- L12-ordered Pt<sub>3</sub>Co, -1% uniaxial strain along [001]: WC local orbital moment on the most magnetic species 0.060 μB
- VCu<sub>3</sub>Se<sub>4</sub> (P-43m, no. 215), started as P-43m: r²SCAN formation enthalpy -0.6 eV/atom
- Mg<sub>5</sub>La (F-43m, no. 216): r²SCAN V/N 26 Å^3/atom
- GaAuSSe (P3m1, no. 156): rev-vdW-DF2 ρ<sub>calc</sub> 7.068 g/cm3, mean distance to the closest neighbouring atom 2.454 Å, a-axis length 3.690 Å, cell parameter along the c axis 7.527 Å, mean Au-site bond distance (CN = 4) 2.528 Å